DFT results

bare W(110) surface, one impact of a neutral 50 eV Ar atom, incident along the normal, on a line that passes 0.87 Å from W at the top and 0.84 Å from W 2.1 Å below the top, slab at 0 K, depths below the host's highest atom, negative above it; r2SCAN molecular dynamics (remark: one trajectory, not a mean); slab kinetic energy at 24 fs 6.17 eV; slab kinetic energy at 30.2 fs 13.27 eV; slab kinetic energy at 44.3 fs 17.13 eV; slab kinetic energy at 56.2 fs 13.34 eV; slab kinetic energy at 62 fs 12.88 eV; slab kinetic energy at 73.5 fs 11.36 eV
bare Pt(111) surface, one impact of a neutral 4 eV Xe atom, incident at 45° from the normal, on a line that passes 0.97 Å from Pt at the top and 1.34 Å from Pt at the top, slab at 0 K, depths below the host's highest atom, negative above it; r2SCAN molecular dynamics (remark: one trajectory, not a mean); slab kinetic energy at 430.8 fs 0.57 eV
bare Si(100) p(2x2) slab with tilted dimers, one impact of a neutral 5 eV Cl atom, incident along the normal, on a line that passes 1.79 Å from Si at the top and 0.84 Å from Si 1.4 Å below the top, slab at 0 K, depths below the host's highest atom, negative above it; r2SCAN molecular dynamics (remark: one trajectory, not a mean); slab kinetic energy at 59.3 fs 3.53 eV; slab kinetic energy at 80.6 fs 3.82 eV; slab kinetic energy at 109.8 fs 2.18 eV; slab kinetic energy at 151.8 fs 1.48 eV; slab kinetic energy at 193.8 fs 3.07 eV; slab kinetic energy at 235.8 fs 3.84 eV
monoclinic-phase HfO2(-111) without adsorbates, one impact of a neutral 5 eV F atom, incident along the normal, aimed at a point 0.1 Å from the highest Hf atom, on a line that passes 1.69 Å from O at the top and 0.10 Å from Hf 0.9 Å below the top, slab at 0 K, depths below the host's highest atom, negative above it; r2SCAN molecular dynamics (remark: the total energy wasn't well conserved; one trajectory, not a mean); slab kinetic energy at 1.2 fs 0.00 eV; slab kinetic energy at 9.9 fs 0.00 eV; slab kinetic energy at 18.3 fs 0.02 eV; slab kinetic energy at 26.2 fs 0.10 eV; slab kinetic energy at 34.9 fs 0.69 eV; slab kinetic energy at 38.9 fs 1.91 eV